DFT results

| formula | symmetry | case | functional | remark | result |
|---|---|---|---|---|---|
| amorphous In-Ga-Zn oxide (In:Ga:Zn = 4:2:3) | - | In atom (bonded to 5 O; 3.79 Å from the defect) at an O vacancy (charge 0; the missing O was bonded to 4 In; nearest metals In at 2.2 Å, In at 2.2 Å, In at 2.4 Å, In at 2.4 Å and In at 3.1 Å) | r2SCAN | such values missed their lab check, which had only other elements; a learned potential made the glass | ¹¹⁵In NMR quadrupolar coupling parameter C_Q -192 MHz; EFG tensor asymmetry 0.80 |
| YSi | Cmcm | Si excess of 0.2 at.% | PBEsol + dilute-defect thermodynamics | the same calculation in r2SCAN missed its lab check on diffusion in compounds; a lower path may exist | Ea = E_f + Em for diffusion along [001] mediated by Si antisite-vacancy pairs at 300 °C, effective value 2.31 eV; Q_eff for c-axis diffusion via divacancies at 300 °C, E_f + Em 5.18 eV; Ea,eff for Si_i-mediated diffusion along [001] at 300 °C (formation + migration) 2.49 eV |
| Si | Fd-3m | sulfur interstitial at the 30° Shockley partial, Burgers vector 1/6⟨112⟩, line along ⟨110⟩, glide plane (111), core structure: glide set, with its core atoms paired along the line, one defect per 15.4 Å of line | HSE06 on r2SCAN geometries | the same calculation in r2SCAN missed its lab check | segregation energy to the dislocation for charge state 0, sign chosen so that positive means attraction 1.80 eV |
| reaction TiCl* + H* → Ti* + HCl* on Si/Ti-terminated C54-TiSi2(131) (axes a < b < c) | - | - | harmonic transition-state theory on optB88-vdW//rev-vdW-DF2 | the same calculation in rev-vdW-DF2 missed its lab check on barriers; freeing the products takes more than this barrier; no saddle, and the path may rise further; a reactant or product has no intact minimum | log10 of the forward rate constant in s⁻¹ at 200 °C, per site at unit coverages -9.1; log10 of the forward rate constant in s⁻¹ at 300 °C, per site at unit coverages -5.1; log10 of the forward rate constant in s⁻¹ at 400 °C, per site at unit coverages -2.3 |